DFT results

* monoclinic GaAlB2N4 (Cm): RPA@r2SCAN formation energy -0.9 eV/atom
* tetragonal NbCo2B2 (I4/mmm): r2SCAN formation energy -0.5 eV/atom
* orthorhombic gallium niobate (Pnc2): LDA (remark: doubtful: it includes the strain energy of another functional's geometry) formation energy -2.7 eV/atom
* monoclinic In2Al3As4Sb (Cm): r2SCAN formation energy -0.5 eV/atom
* CsFeF6 (R-3m): r2SCAN (remark: doubtful: two programs disagree under PBEsol) formation energy -2.4 eV/atom
* cubic Cs2HgSe (Fm-3m): r2SCAN formation energy -0.9 eV/atom
* rhombohedral V3Co4Zn (R-3m): PBEsol formation energy -0.1 eV/atom
* tetragonal KCuInGaTe4 (I-4): PET-OMAD-S (machine-learned potential) formation energy -0.3 eV/atom
* rhombohedral Ca2AgZn3 (R-3m): HSE06 formation energy -0.2 eV/atom
* MgTi2Pd3 (P4/mmm): r2SCAN formation energy -0.6 eV/atom
* rhombohedral Na2CaSnCl6 (R3): r2SCAN+rVV10 formation energy -2.0 eV/atom
* VPt2Ni2 (C2/m): optB88-vdW formation energy -0.3 eV/atom
* rhombohedral Sr2Pd3In (R-3m): optB88-vdW formation energy -0.6 eV/atom
* tetragonal ZnPd5Al4 (P4/mmm): PET-OMat-S (machine-learned potential) formation energy -0.8 eV/atom
* Sc3InAlN5 (I4mm): PET-MAD-S 1.6 (machine-learned potential) formation energy -1.5 eV/atom
* hexagonal Nb4ZnSnC2 (P-6m2): HSE06 formation energy -0.5 eV/atom
* tetragonal BaSrTa2N2S4 (I4mm): LDA (remark: doubtful: it includes the strain energy of another functional's geometry) formation energy -1.4 eV/atom
* cubic Y2NiZn (Fm-3m): HSE06 (remark: doubtful: it includes the strain energy of another functional's geometry) formation energy -0.3 eV/atom
* rhombohedral Hf2CrMn3 (R-3m): r2SCAN (remark: doubtful) formation energy -0.2 eV/atom
* orthorhombic PtSn4 (Ccce): rSCAN (remark: doubtful: it includes the strain energy of another functional's geometry) formation energy -0.2 eV/atom
* tetragonal BeAg2GeS4 (I-4): PET-OMAD-S (machine-learned potential) formation energy -0.5 eV/atom
* monoclinic Ba3Zn2As4 (C2/m): HSE06 formation energy -1.0 eV/atom
* CaTiF5 (C2/c): SevenNet-0+D3(BJ) (machine-learned potential) formation energy -3.5 eV/atom
* monoclinic Pb7Sn3 (C2/m): AM05 (remark: doubtful: it includes the strain energy of another functional's geometry) formation energy 0.0 eV/atom